Simulation summary

r2SCAN meta-GGA gives CdSn₃S₄ (P4mm) (at 6 GPa) a DOS near E_F (about ±0.2 eV) of 0.209 states/eV per atom. RPBE gives sulfur (P3₁21) (remark: doubtful: it relaxed to a cell whose proportions differ from the given one's by over 8%) a Hill shear modulus of 4.85 GPa, a polycrystalline Young's modulus (Hill) of 12.30 GPa, a stiffness matrix element C11 of 6.60 GPa, a stiffness matrix element C12 of 2.66 GPa and a stiffness matrix element C13 of 2.82 GPa. Measurements on S (Fddd) find a Young's modulus of 19.5 GPa. Measurements on S (orthorhombic, Fddd) find a shear modulus of 5.3 GPa (single crystal, 298 K, isotropic aggregate value).